- B₂CTe in I4̄2d: sX-LDA volume 11.1 Å³ per atom
- K₂Li₂TiSe₄ (potassium lithium titanium selenide) in C222, cell parameters taken from K₂Li₂TiTe₄: r2SCAN lowest optical phonon at the zone centre (negative if imaginary) -28.35 cm⁻¹, mean electronic relative permittivity 3.399, long-wavelength refractive index (mean over directions) 1.843